First-principles data

monoclinic zirconium dioxide
functional: DFT-PBEsol
total energy relative to the CaF₂-type structure: -47.93 meV atom⁻¹

t-hafnia
functional: SCAN
total energy relative to the CaF₂-type structure: -44.03 meV atom⁻¹